Zr4Zn2N (space group Fd-3m)
functional: DFT-r2SCAN
unscreened plasma energy of free electrons: 1.69 eV
lowest plasmon: 15.54 eV
sunlight absorbed by an opaque piece: 45 %
daylight through a 10 nm film: 23 %
mean interband ε2 from 800 to 2500 nm: 34

PdIr3Sc4 (space group P4/mmm)
functional: DFT-r2SCAN
unscreened plasma energy of free electrons: 4.78 eV
least unscreened plasma energy over polarisations: 4.13 eV
lowest plasmon: 12.12 eV
plasmonic quality −ε1/ε2 at 633 nm: 0.63
sunlight absorbed by an opaque piece: 39 %
daylight through a 10 nm film: 42 %

Fe3ZnSr4O12 (space group Im-3m)
functional: r²SCAN+U
unscreened plasma energy of free electrons: 2.74 eV
sunlight absorbed by an opaque piece: 65 %
daylight through a 10 nm film: 57 %
mean interband ε2 from 800 to 2500 nm: 8.6

Zn2Ce (space group Imma)
functional: DFT-r2SCAN
unscreened plasma energy of free electrons: 2.68 eV
least unscreened plasma energy over polarisations: 2.57 eV
lowest plasmon: 13.07 eV
plasmonic quality −ε1/ε2 at 633 nm: 0.36
sunlight absorbed by an opaque piece: 39 %
daylight through a 10 nm film: 26 %

NiCrHf2 (space group P4/mmm)
functional: DFT-r2SCAN
unscreened plasma energy of free electrons: 4.56 eV
lowest plasmon: 18.31 eV
sunlight absorbed by an opaque piece: 43 %
daylight through a 10 nm film: 28 %
width of hyperbolic range: 0.00 eV
mean interband ε2 from 800 to 2500 nm: 34

AlCoMn2 (space group P4mm)
functional: DFT-r2SCAN
unscreened plasma energy of free electrons: 3.77 eV
least unscreened plasma energy over polarisations: 2.61 eV
lowest plasmon: 16.53 eV
sunlight absorbed by an opaque piece: 49 %
daylight through a 10 nm film: 23 %
width of hyperbolic range: 0.00 eV

Rh2MgP (space group Pnma)
functional: DFT-r2SCAN
unscreened plasma energy of free electrons: 3.62 eV
least unscreened plasma energy over polarisations: 2.55 eV
lowest plasmon: 20.42 eV
plasmonic quality −ε1/ε2 at 633 nm: 0.04
sunlight absorbed by an opaque piece: 47 %
daylight through a 10 nm film: 32 %

RhNiHf2 (space group P21/m)
functional: DFT-r2SCAN
unscreened plasma energy of free electrons: 3.84 eV
least unscreened plasma energy over polarisations: 3.36 eV
lowest plasmon: 15.06 eV
plasmonic quality −ε1/ε2 at 633 nm: 0.07
sunlight absorbed by an opaque piece: 41 %
daylight through a 10 nm film: 23 %

Au9Pd3Ba (space group C2/m)
functional: DFT-r2SCAN
unscreened plasma energy of free electrons: 4.35 eV
least unscreened plasma energy over polarisations: 3.73 eV
plasmonic quality −ε1/ε2 at 633 nm: 0.25
sunlight absorbed by an opaque piece: 40 %
daylight through a 10 nm film: 32 %
width of hyperbolic range: 0.00 eV

Zn5La2Si3 (space group P4mm)
functional: DFT-r2SCAN
unscreened plasma energy of free electrons: 2.94 eV
least unscreened plasma energy over polarisations: 2.49 eV
lowest plasmon: 14.12 eV
sunlight absorbed by an opaque piece: 42 %
daylight through a 10 nm film: 18 %
width of hyperbolic range: 0.00 eV

Ni2Mg2Y5 (space group Cmce)
functional: DFT-r2SCAN
unscreened plasma energy of free electrons: 2.22 eV
least unscreened plasma energy over polarisations: 1.83 eV
lowest plasmon: 12.06 eV
plasmonic quality −ε1/ε2 at 633 nm: 0.30
sunlight absorbed by an opaque piece: 40 %
daylight through a 10 nm film: 28 %

filled skutterudite Ir4BaAs12
functional: DFT-r2SCAN
unscreened plasma energy of free electrons: 2.32 eV
lowest plasmon: 22.02 eV
sunlight absorbed by an opaque piece: 58 %
daylight through a 10 nm film: 34 %
mean interband ε2 from 800 to 2500 nm: 13

In4Au3Sr8N5 (space group Immm)
functional: DFT-r2SCAN
unscreened plasma energy of free electrons: 2.41 eV
least unscreened plasma energy over polarisations: 0.46 eV
sunlight absorbed by an opaque piece: 56 %
daylight through a 10 nm film: 33 %
width of hyperbolic range: 0.53 eV
mean interband ε2 from 800 to 2500 nm: 6.0

Rh4MnHf5 (space group P4/mmm)
functional: DFT-r2SCAN
unscreened plasma energy of free electrons: 5.14 eV
least unscreened plasma energy over polarisations: 3.03 eV
lowest plasmon: 12.63 eV
plasmonic quality −ε1/ε2 at 633 nm: 0.04
sunlight absorbed by an opaque piece: 43 %
daylight through a 10 nm film: 32 %

GaInAu2Sr (space group P4/nmm)
functional: DFT-r2SCAN
unscreened plasma energy of free electrons: 5.07 eV
least unscreened plasma energy over polarisations: 3.33 eV
lowest plasmon: 11.05 eV
plasmonic quality −ε1/ε2 at 633 nm: 0.98
sunlight absorbed by an opaque piece: 29 %
daylight through a 10 nm film: 30 %

B8 BeTe
functional: DFT-r2SCAN
unscreened plasma energy of free electrons: 2.45 eV
least unscreened plasma energy over polarisations: 2.10 eV
lowest plasmon: 17.95 eV
sunlight absorbed by an opaque piece: 57 %
daylight through a 10 nm film: 15 %
width of hyperbolic range: 0.00 eV